DFT results

Within LAK on r2SCAN geometries, an H atom (of a hydroxyl; nearest O at 1.102 and 1.32 Å; its O has Ga at 1.91 Å (which has 5 O), Zn at 2.00 Å (4 O), Zn at 2.10 Å (5 O)) at interstitial H (charge -1; as a hydroxyl; nearest metals Ga at 2.3 Å, Zn at 2.4 Å, In at 2.7 Å, Zn at 2.8 Å and In at 2.9 Å) in amorphous In-Ga-Zn oxide (In:Ga:Zn = 5:1:3) (remark: such values missed their lab check, which had only other elements; a learned potential made the glass; it may ionize in a larger cell; metals trap two of the electrons, and in HSE06 such forms are almost never as stable as charge +1; includes a lasting rearrangement of the glass) is found to have a ²H quadrupolar coupling constant (C_Q) of 0.052 MHz and an asymmetry η$_Q$ of the quadrupole coupling tensor of 0.24. An H atom (neighbours Ga at 1.70 Å (which has 3 O), Zn at 1.79 Å (3 O), In at 2.41 Å (5 O); nearest O at 2.76 and 2.84 Å) at an O vacancy holding one H (charge +1; as H on metal; the missing O was bonded to 1 In, 1 Ga and 1 Zn; nearest metals Ga at 1.9 Å, Zn at 1.9 Å, In at 2.2 Å, Ga at 3.5 Å and Ga at 3.5 Å) in amorphous InGaZnO4 (cooled at 3 K/ps) was studied in HSE06 on r2SCAN geometries (remark: such values missed their lab check, which had only other elements; a learned potential made the glass), where its ²H quadrupolar coupling constant (C_Q) equals 0.059 MHz and its asymmetry η$_Q$ of the quadrupole coupling tensor equals 0.59. An H atom (of a hydroxyl; nearest O at 0.984 and 1.98 Å; its O has Ga at 1.93 Å (which has 5 O), In at 2.34 Å (6 O), In at 2.40 Å (5 O)) at interstitial H (charge -1; as a hydroxyl; nearest metals Ga at 2.4 Å, In at 2.5 Å, In at 2.7 Å, In at 2.9 Å and In at 3.0 Å) in amorphous indium-gallium oxide (2:1 In:Ga) was studied in LAK on r2SCAN geometries (remark: such values missed their lab check, which had only other elements; a learned potential made the glass; the structure isn't a minimum in HSE06; it may ionize in a larger cell; metals trap two of the electrons, and in HSE06 such forms are almost never as stable as charge +1), where its ²H quadrupolar coupling constant (C_Q) equals 0.236 MHz and its asymmetry η$_Q$ of the quadrupole coupling tensor equals 0.04. An H atom (neighbours Ga at 1.70 Å (which has 3 O), Zn at 1.72 Å (3 O); nearest O at 2.73 and 2.73 Å) at an O vacancy holding one H (charge +1; as H on metal; the missing O was bonded to 1 Ga and 2 Zn; nearest metals Zn at 1.8 Å, Ga at 1.8 Å, Ga at 2.8 Å, Zn at 2.9 Å and Zn at 3.4 Å) in a-InGaZnO (In:Ga:Zn = 1:3:6) was studied in DFT (r2SCAN) (remark: such values missed their lab check, which had only other elements; a learned potential made the glass), where its ²H quadrupolar coupling constant (C_Q) equals 0.082 MHz and its asymmetry η$_Q$ of the quadrupole coupling tensor equals 0.08. An H atom (neighbours Ga at 1.63 Å (which has 4 O), Ga at 2.08 Å (4 O); nearest O at 2.34 and 2.38 Å) at an O vacancy holding one H (charge -1; as H on metal; the missing O was bonded to 2 Ga and 2 Zn; nearest metals Zn at 1.6 Å, Ga at 1.8 Å, Ga at 2.1 Å, Zn at 2.2 Å and Ga at 3.2 Å) in amorphous gallium-zinc oxide (5:1 Ga:Zn) was studied in HSE06 on r2SCAN geometries (remark: such values missed their lab check, which had only other elements; a learned potential made the glass; metals trap two of the electrons), where its ²H quadrupolar coupling constant (C_Q) equals 0.054 MHz and its asymmetry η$_Q$ of the quadrupole coupling tensor equals 0.42. Within LAK on r2SCAN geometries, an H atom (neighbours In at 1.90 Å (which has 5 O), In at 2.00 Å (5 O); nearest O at 2.51 and 2.57 Å) at interstitial H (charge -1; as H on metal; nearest metals In at 1.9 Å, In at 2.0 Å, Zn at 2.7 Å, Ga at 2.9 Å and In at 3.4 Å) in a-InGaZnO (In:Ga:Zn = 3:1:1) (remark: such values missed their lab check, which had only other elements; a learned potential made the glass; usually not the lowest form at this charge) is found to have a ²H quadrupolar coupling constant (C_Q) of 0.038 MHz and an asymmetry η$_Q$ of the quadrupole coupling tensor of 0.65. Within HSE06 on r2SCAN geometries, an H atom (neighbours Ga at 1.59 Å (which has 3 O), In at 2.34 Å (5 O); nearest O at 2.57 and 2.63 Å) at interstitial H (charge -1; as H on metal; nearest metals Ga at 1.6 Å, In at 2.3 Å, Ga at 3.0 Å, In at 3.1 Å and Ga at 3.2 Å) in amorphous indium-gallium oxide (1:5 In:Ga) (remark: such values missed their lab check, which had only other elements; a learned potential made the glass; usually not the lowest form at this charge) is found to have a ²H quadrupolar coupling constant (C_Q) of 0.074 MHz and an asymmetry η$_Q$ of the quadrupole coupling tensor of 0.10. An H atom (neighbours Ga at 1.70 Å (which has 4 O), Zn at 1.77 Å (3 O); nearest O at 2.57 and 2.57 Å) at interstitial H (charge -1; as H on metal; nearest metals Ga at 1.7 Å, Zn at 1.8 Å, Ga at 2.7 Å, Ga at 3.1 Å and In at 3.2 Å) in a-InGaZnO (In:Ga:Zn = 2:3:1) was studied in DFT (r2SCAN) (remark: such values missed their lab check, which had only other elements; a learned potential made the glass; usually not the lowest form at this charge), where its ²H quadrupolar coupling constant (C_Q) equals 0.065 MHz and its asymmetry η$_Q$ of the quadrupole coupling tensor equals 0.14. An H atom (of a hydroxyl; nearest O at 0.976 and 2.14 Å; its O has Zn at 1.92 Å (which has 4 O), Zn at 2.11 Å (4 O), Zn at 2.21 Å (4 O)) at interstitial H (charge +1; as a hydroxyl; nearest metals Zn at 2.4 Å, Zn at 2.4 Å, Zn at 2.4 Å, Zn at 2.7 Å and Ga at 2.7 Å) in amorphous Ga-Zn oxide (Ga:Zn = 1:1) was studied in LAK on r2SCAN geometries (remark: such values missed their lab check, which had only other elements; a learned potential made the glass), where its ²H quadrupolar coupling constant (C_Q) equals 0.266 MHz and its asymmetry η$_Q$ of the quadrupole coupling tensor equals 0.06. An H atom (neighbours Ga at 1.58 Å (which has 3 O), In at 2.22 Å (5 O); nearest O at 2.78 and 2.81 Å) at an O vacancy holding two H (charge +2; as one H on metal and a hydroxyl; the missing O was bonded to 2 In and 1 Ga; nearest metals Ga at 1.8 Å, In at 2.3 Å, In at 2.9 Å, In at 3.7 Å and Ga at 3.7 Å) in amorphous indium-gallium oxide (1:1 In:Ga) was studied in LAK on r2SCAN geometries (remark: such values missed their lab check, which had only other elements; a learned potential made the glass), where its ²H quadrupolar coupling constant (C_Q) equals 0.079 MHz and its asymmetry η$_Q$ of the quadrupole coupling tensor equals 0.15. Within DFT (r2SCAN), an H atom (neighbours Zn at 1.71 Å (which has 3 O), Zn at 1.74 Å (3 O), Zn at 2.03 Å (3 O); nearest O at 2.66 and 2.83 Å) at an O vacancy holding two H (charge +2; as one H on metal and a hydroxyl; the missing O was bonded to 4 Zn; nearest metals Zn at 1.9 Å, Zn at 1.9 Å, Zn at 2.0 Å, Zn at 2.0 Å and Ga at 3.6 Å) in a-InGaZnO (In:Ga:Zn = 5:1:6) (remark: such values missed their lab check, which had only other elements; a learned potential made the glass; the sign means little, as η is near 1) is found to have a ²H quadrupolar coupling constant (C_Q) of 0.040 MHz and an asymmetry η$_Q$ of the quadrupole coupling tensor of 0.95. An H atom (neighbours Ga at 1.58 Å (which has 3 O), Zn at 1.90 Å (3 O); nearest O at 2.49 and 2.65 Å) at an O vacancy with one H 4.1 Å away (charge -1; as H on metal; the missing O was bonded to 2 Ga and 1 Zn; the metals nearest to the vacant site are Zn at 1.3 Å, Ga at 1.4 Å, Ga at 2.5 Å, Ga at 3.3 Å and Ga at 3.7 Å) in amorphous Ga-Zn oxide (Ga:Zn = 2:1) was studied in HSE06 on r2SCAN geometries (remark: such values missed their lab check, which had only other elements; a learned potential made the glass; metals trap two of the electrons; includes a lasting rearrangement of the glass), where its ²H quadrupolar coupling constant (C_Q) equals 0.073 MHz and its asymmetry η$_Q$ of the quadrupole coupling tensor equals 0.27. Within DFT (r2SCAN), an H atom (neighbours In at 1.85 Å (which has 5 O), In at 1.88 Å (5 O); nearest O at 2.62 and 2.67 Å) at interstitial H (charge -1; as H on metal; nearest metals In at 1.9 Å, In at 1.9 Å, In at 3.1 Å, In at 3.3 Å and Zn at 3.4 Å) in amorphous indium-zinc oxide (5:1 In:Zn) (remark: such values missed their lab check, which had only other elements; a learned potential made the glass; usually not the lowest form at this charge) is found to have a ²H quadrupolar coupling constant (C_Q) of 0.067 MHz and an asymmetry η$_Q$ of the quadrupole coupling tensor of 0.21. Within LAK on r2SCAN geometries, an H atom (neighbours In at 1.74 Å (which has 4 O); nearest O at 2.62 and 2.71 Å) at an O vacancy holding two H (charge 0; as two H on metals; the missing O was bonded to 1 In and 2 Zn; nearest metals Zn at 2.0 Å, In at 2.1 Å, Zn at 2.3 Å, In at 3.4 Å and In at 3.4 Å) in amorphous In-Zn oxide (In:Zn = 2:1) (remark: such values missed their lab check, which had only other elements; a learned potential made the glass) is found to have a ²H quadrupolar coupling constant (C_Q) of 0.064 MHz and an asymmetry η$_Q$ of the quadrupole coupling tensor of 0.08. An H atom (neighbours Ga at 1.52 Å (which has 4 O); nearest O at 2.39 and 2.53 Å) at an O vacancy with one H 2.5 Å away (charge -1; as H on metal; the missing O was bonded to 3 Ga; the metals nearest to the vacant site are Ga at 1.1 Å, Ga at 1.6 Å, Ga at 2.5 Å, Ga at 3.1 Å and Ga at 3.4 Å) in Ga$_2$O$_3$ with an amorphous structure was studied in HSE06 on r2SCAN geometries (remark: such values missed their lab check, which had only other elements; a learned potential made the glass; metals trap two of the electrons), where its ²H quadrupolar coupling constant (C_Q) equals 0.084 MHz and its asymmetry η$_Q$ of the quadrupole coupling tensor equals 0.04. Within DFT (r2SCAN), an H atom (neighbours Zn at 1.73 Å (which has 3 O), In at 1.92 Å (5 O); nearest O at 2.78 and 2.79 Å) at interstitial H (charge -1; as H on metal; nearest metals Zn at 1.7 Å, In at 1.9 Å, Zn at 2.9 Å, Zn at 3.3 Å and Zn at 3.4 Å) in amorphous indium-zinc oxide (1:1 In:Zn) (remark: such values missed their lab check, which had only other elements; a learned potential made the glass; usually not the lowest form at this charge; includes a lasting rearrangement of the glass) is found to have a ²H quadrupolar coupling constant (C_Q) of 0.055 MHz and an asymmetry η$_Q$ of the quadrupole coupling tensor of 0.26. Within LAK on r2SCAN geometries, an H atom (neighbours Zn at 1.84 Å (which has 4 O), Ga at 1.86 Å (4 O), In at 1.97 Å (5 O); nearest O at 2.46 and 2.58 Å) at an O vacancy holding one H (charge +1; as H on metal; the missing O was bonded to 1 In, 2 Ga and 1 Zn; nearest metals Ga at 1.8 Å, Zn at 1.8 Å, In at 2.2 Å, Ga at 2.9 Å and In at 3.7 Å) in a-InGaZnO (In:Ga:Zn = 2:1:1) (remark: such values missed their lab check, which had only other elements; a learned potential made the glass) is found to have a ²H quadrupolar coupling constant (C_Q) of -0.035 MHz and an asymmetry η$_Q$ of the quadrupole coupling tensor of 0.64. Within HSE06 on r2SCAN geometries, an H atom (of a hydroxyl; nearest O at 0.961 and 2.34 Å; its O has Zn at 1.96 Å (which has 4 O), Ga at 2.12 Å (5 O), In at 2.52 Å (6 O)) at interstitial H (charge -1; as a hydroxyl; nearest metals Ga at 2.4 Å, Zn at 2.4 Å, Ga at 2.5 Å, Ga at 2.5 Å and In at 2.8 Å) in a-InGaZnO (In:Ga:Zn = 1:4:1) (remark: such values missed their lab check, which had only other elements; a learned potential made the glass; metals trap two of the electrons, and in HSE06 such forms are almost never as stable as charge +1) is found to have a ²H quadrupolar coupling constant (C_Q) of 0.317 MHz and an asymmetry η$_Q$ of the quadrupole coupling tensor of 0.07. Within HSE06 on r2SCAN geometries, an H atom (neighbours Ga at 1.59 Å (which has 4 O); nearest O at 2.41 and 2.52 Å; H at 2.29 Å) at an O vacancy holding two H (charge 0; as two H on metals; the missing O was bonded to 3 Ga; nearest metals Ga at 1.9 Å, Ga at 2.3 Å, Ga at 2.4 Å, Ga at 2.9 Å and Ga at 3.0 Å) in amorphous indium-gallium oxide (1:2 In:Ga) (remark: such values missed their lab check, which had only other elements; a learned potential made the glass) is found to have a ²H quadrupolar coupling constant (C_Q) of 0.063 MHz and an asymmetry η$_Q$ of the quadrupole coupling tensor of 0.25.